Computed values

crystal; symmetry; case; theory; remark; calculated energy gap [eV]; observed
BaO3Zn2; No. 71; -; an optimally tuned hybrid with spin-orbit coupling; -; 3.7; -
GaNbO12P2S; No. 9; -; an optimally tuned hybrid with spin-orbit coupling; -; 6.0; -
SrBePF; P4/nmm; -; G0W0 with spin-orbit coupling; -; 2.6; -
PrNbO4; C2/c; -; r²SCAN; 4f levels left out; 4.3; -
GeS4Zn2; No. 121; -; r²SCAN; -; 3.0; -
Pb8ThTi7O32; Fmm2; -; HSE; -; 2.5; -
O10Sn3Ti2; No. 35; -; an optimally tuned hybrid with spin-orbit coupling; -; 4.0; -
C16N16STi32; No. 8; no spin; r²SCAN; -; 0.0; -
Ge3SbTe5Tl; No. 8; -; HSE; -; 0.3; -
RuSb3O7; C2; -; HSE; -; 0.6; -
AsF6In; No. 148; -; HSE; -; 4.7; -
BaCdPF; P4/nmm; -; DD-RSH-CAM with spin-orbit coupling; -; 2.2; -
Gd2NiRu3; P63/mmc; -; r²SCAN; -; 0.0; -
Ag2GeO3; No. 19; -; DD-r2SCANH with spin-orbit coupling; -; 1.8; Ag2GeO3 (phase not stated): band gap 1.8 eV
AlNOZn; No. 26; -; HSE06+D3; -; 3.5; -
ordered GaSe0.5S2.5; No. 1; -; G0W0 with spin-orbit coupling; -; 2.2; -